Relaxed structures from a DFT study of the reaction Ru(dmbd)* → Ru(CH3C(CH)C(CH2)CH3)* + H* on Ru/Si-terminated CsCl-type RuSi(110) precovered with 14.4 Si per nm²

They can include metastable forms and reference structures, such as a clean host or a free molecule. Learned potentials proposed many of the starting structures, and made any amorphous part.

A slab (Ru32Si46), relaxed in rev-vdW-DF2 with the first 32 atoms held:
78
Lattice="10.1525 0 0 -3.3842 9.5719 0 0 0 27.5" pbc="T T F"
Ru 0.846 1.196 6
Si 3.384 1.196 6
Ru 5.922 1.196 6
Si 8.46 1.196 6
Si 0 3.59 6
Ru 2.538 3.59 6
Si 5.076 3.59 6
Ru 7.614 3.59 6
Ru -0.846 5.982 6
Si 1.692 5.982 6
Ru 4.23 5.982 6
Si 6.768 5.982 6
Si -1.692 8.375 6
Ru 0.846 8.375 6
Si 3.384 8.375 6
Ru 5.922 8.375 6
Si 0 0 8.072
Ru 2.538 0 8.072
Si 5.076 0 8.072
Ru 7.614 0 8.072
Ru -0.846 2.393 8.072
Si 1.692 2.393 8.072
Ru 4.23 2.393 8.072
Si 6.768 2.393 8.072
Si -1.692 4.786 8.072
Ru 0.846 4.786 8.072
Si 3.384 4.786 8.072
Ru 5.922 4.786 8.072
Ru -2.538 7.179 8.072
Si 0 7.179 8.072
Ru 2.538 7.179 8.072
Si 5.076 7.179 8.072
Ru 0.848 1.195 10.149
Si 3.394 1.188 10.15
Ru 2.545 3.58 10.146
Si 5.067 3.569 10.138
Ru 7.614 3.595 10.114
Ru -0.866 6.004 10.128
Si 1.712 5.984 10.137
Si 6.76 5.982 10.123
Si -1.699 8.375 10.128
Ru 0.85 8.386 10.123
Ru 5.924 1.204 10.155
Si 8.487 1.209 10.177
Si 0.016 3.592 10.155
Ru 4.236 5.968 10.15
Si 3.4 8.378 10.186
Ru 5.924 8.367 10.169
Si 8.422 4.794 12.084
Si 0.006 7.224 12.111
Ru 7.634 0.078 12.23
Si 1.705 2.396 12.249
Si 6.817 2.382 12.182
Ru -0.836 2.511 12.201
Ru 5.883 4.748 12.197
Ru 0.871 4.836 12.157
Si 5.082 7.128 12.216
Ru 2.504 7.219 12.185
Si 1.767 9.539 12.237
Si -3.342 9.56 12.202
Ru -0.89 9.558 12.195
Ru 4.193 2.355 12.258
Si 3.391 4.741 12.256
Ru 7.593 7.142 12.277
Si 3.842 0.55 14.275
Si 5.74 3.307 14.265
Si -0.696 4.378 14.266
Si 7.164 5.392 14.289
Si 0.687 6.341 14.301
Si 3.884 7.871 14.269
Si -1.122 8.098 14.264
Si 9.337 0.698 14.368
Si 7.03 1.191 14.452
Si 0.682 2.5 14.491
Si 2.946 5.69 14.466
Si 6.555 7.766 14.518
Si 3.33 2.905 14.565
Si 2.282 9.253 15.663
